Calculated properties

compound	case	method	remark	ΔBE(Ga 2p) relative to the Ga mean in the defect-free film [eV]
non-crystalline In-Ga oxide of metal composition In:Ga = 1:5	Ga atom (with a share of the trapped electrons; neighbours O at 1.94, 1.98, 2.04 and 2.10 Å; nearest metal Ga at 2.55 Å; 1.72 Å from the defect) at an O vacancy (charge 0; the missing O was bonded to 3 Ga; nearest metals Ga at 1.4 Å, Ga at 1.7 Å, Ga at 2.8 Å, Ga at 3.1 Å and Ga at 3.3 Å)	r²SCAN ΔSCF	not checked against measurements; a learned potential made the glass; includes a lasting rearrangement of the glass	-0.26